Calculated properties

r2SCAN+rVV10 gives a surface Ga atom (bonded to 4 O; level with the adsorbate-free surface's top heavy atom; one of 2 alike) beside intact adsorbed HCOOH on bare β-Ga2O3(010) (coverage 0.73 per nm²) (remark: the surface is metastable, as it has a lower form; at best metastable, as a reacted form is lower; a bond of the surface opens) a shortest Ga–O bond of 1.76 Å and a d_max(Ga–O) of 1.94 Å.